{"formula": "B diffusion in bulk Rh", "xc": "RPBE+D4", "remark": "the same calculation in r2SCAN missed its lab check", "migration barrier of the interstitial B [eV]": 2.39}
{"formula": "B diffusion along the Σ19 (116)[1-10] symmetric tilt grain boundary in bcc W", "xc": "DFT (PBEsol)", "remark": "the same calculation in r2SCAN missed its lab check; may depend on the cell's width", "migration barrier of the interstitial B (along [33-1]) [eV]": 3.68}